- amorphous InGaZnO4 of low density (4.75 g/cm³), H atom (neighbours Zn at 1.73 Å (which has 3 O), In at 1.87 Å (3 O); nearest O at 2.65 and 2.69 Å) at an O vacancy holding one H (charge +1; as H on metal; the missing O was bonded to 2 In and 1 Ga; nearest metals Ga at 1.9 Å, In at 2.4 Å, In at 2.9 Å, Zn at 3.3 Å and Zn at 4.0 Å): DFT (r2SCAN) (remark: such values missed their lab check, which had only other elements; a learned potential made the glass) ²H NMR quadrupolar coupling parameter C_Q 0.050 MHz, quadrupole asymmetry parameter η 0.55
- alpha-nickel diarsenide, r2SCAN-optimized geometry with lattice parameters a < b < c: HSE06 + Boltzmann transport with a constant relaxation time (remark: the same calculation in r2SCAN missed its lab check on Hall coefficients for a constant mean free path; a component's sign depends on the scattering that is assumed) weak-field ordinary Hall coefficient at 295 K with the magnetic field along the a axis -12.4 ×10⁻¹⁰ m³/C, weak-field ordinary Hall coefficient at 295 K with the magnetic field along the b axis 7.92 ×10⁻¹⁰ m³/C, low-field ordinary Hall coefficient RH at 295 K for B ∥ c 1.52 ×10⁻¹⁰ m³/C, ordinary RH at 295 K (low-field limit, directional average, negative if electron-like) -0.993 ×10⁻¹⁰ m³/C
- amorphous oxide with a metal composition of In:Ga:Zn = 3:1:1, O atom (bonded to 2 In and 1 Ga; 2.79 Å from the defect) at an O vacancy holding one H (charge +1; as H on metal; the missing O was bonded to 3 In; nearest metals In at 2.0 Å, In at 2.1 Å, In at 2.2 Å, In at 3.2 Å and Ga at 3.6 Å): LAK on r2SCAN geometries (remark: such values missed their lab check; a learned potential made the glass) ¹⁷O C_Q 3.47 MHz
- non-crystalline Al2O3 with 7.2 surface OH groups per square nanometer, MoO2Br2 adsorbed on a full inhibitor layer of aniline (bound by aniline + OH* → C6H6N* + H2O; 4.5 per nm²), less one molecule per cell,, slab cell with a surface area of 1.11 nm²: optB88-vdW//r2SCAN+rVV10 (remark: not checked against measurements; one patch of a glass that a learned potential made; the slab has a lower form) molecular E_ads, negative for exothermic adsorption -0.74 eV